DFT (LDA) run on MnRhCl6 [C2], sheet, 2 layers finished: EA = 6.26 eV
DFT-PBEsol run on Ca5As4P4 [C2/m] finished: ΔHf = -0.89 eV/atom